First-principles data

* substitutional Zr on the S site in freestanding 2H-MoS2 monolayer: dielectric-dependent range-separated hybrid r2SCAN (remark: such values missed their lab check) (1+/0) CTL above the VBM 0.64 eV, (1+/0) CTL below the CBM 2.11 eV, (+1/0) charge transition level relative to the vacuum level -6.02 eV, (0/1-) CTL above the VBM 2.76 eV, (0/1-) CTL below the CBM -0.01 eV, (0/-1) charge transition level relative to the vacuum level -3.90 eV
* pre-reactive complex for gas-phase ligand exchange between AlH2Cl and BH3 to form AlH3 and BH2Cl, in the singlet electronic state: ωB97M-V//ωB97X-D3(BJ) (remark: not checked against measurements) ΔH(298 K) relative to separated reactants -156.4 kJ/mol